Calculated properties

Crystal	Symmetry	Method	Result
trigonal Hg<sub>3</sub>As<sub>4</sub>O<sub>12</sub>	P-31m, #162	G0W0 with spin-orbit coupling	calculated E<sub>gap</sub> 3.13 eV
Ti2SiSb	P63/mmc	r2SCAN	E<sub>form</sub> -0.56 eV atom⁻¹